Task: estimate the r2SCAN result for Zn_Ru at the Σ5(310)[001] STGB in RuAl (CsCl structure) (areal solute density 3.55 atoms/nm²).
Answer: shortest Zn-Al distance 2.44 Å, shortest Zn-Ru distance 2.50 Å, shortest Zn-Zn distance 2.98 Å, Bader charge of the Zn solute 0.01 e and expansion normal to the boundary, relative to the clean one 0.02 Å